1. WC [P-6m2], V_W–N complex: r²SCAN+rVV10 on rescaled r²SCAN geometries (remark: not checked against measurements) log10 of the vacancies per host atom needed to trap half of the N (100 °C) -63.4, log10 of the vacancies per host atom needed to trap half of the N (400 °C) -35.7, log10 of the vacancies per host atom needed to trap half of the N (800 °C) -22.8